Simulation summary

DFT-PBEsol predicts that Ti2Nb2CuGe (F222) has a heat of formation of -0.29 eV per atom.
DFT (LDA) predicts that LiGeSb (F-43m) has a heat of formation of -0.14 eV per atom.
DFT-r2SCAN gives ScPt2Ga (P63/mmc) a heat of formation of -1.11 eV per atom.
r2SCAN+rVV10 gives Cs1 H3 O3 Sn1 (R3) a heat of formation of -1.26 eV per atom.